Computed values

With r2SCAN-L, we obtain for ZrNi2SiGe (space group I4mm, #107) (superlattice with 1/1 periodicity) a mean density of states in a window of roughly ±0.4 eV centred on EF of 0.624 states/eV per atom. Calculations on MoWFe2Pt4 (space group P4/mmm, #123) (superlattice with 1/1 periodicity) with LDA (VWN) yield a mean density of states in a window of roughly ±0.4 eV centred on EF of 0.759 states/eV per atom, a degree of spin polarisation around EF of -27.60 % and a max. atomic spin moment ms of 2.842 Bohr magnetons.